Computed values

* Rh (space group Fm-3m), Sn on Rh's site at the top of the slip by 1/6[11-2] on (111): PBEsol on r2SCAN geometries (remark: not checked against measurements) segregation energy at the site closest to the fault plane (negative = bound) -0.194 eV
* AlN(0001) with 0.75 ML NH2 + 0.25 ML NH3 on the surface Al atoms, reaction NH2* + aniline → NHPh* + NH3, cell footprint 1.00 nm²: ωB97M-V//r2SCAN+rVV10 (remark: r2SCAN+rVV10 missed its lab check on barriers; a higher saddle may lie on the way; the polar slab has an unscreened field; the saddle may be that of another motion) activation barrier from the adsorbed state 1.87 eV, E_TS − E(separated reactants) 1.14 eV
* TiBr4* on Si-terminated TiSi(210) (cell axes b < c < a): detailed balance with unit sticking on rev-vdW-DF2 (remark: this method missed its lab check on binding energies) log10(k_d/s⁻¹) for desorption at 200 °C -8.7, log10(k_d/s⁻¹) for desorption at 300 °C -4.2, log10(k_d/s⁻¹) for desorption at 400 °C -1.1
* gaseous As(OMe), name: methoxoarsenic: ωB97X-D3(BJ) zero-point energy correction 1.132 eV, minimum harmonic frequency ω_min 114 1/cm, highest normal-mode frequency (harmonic) 3142 1/cm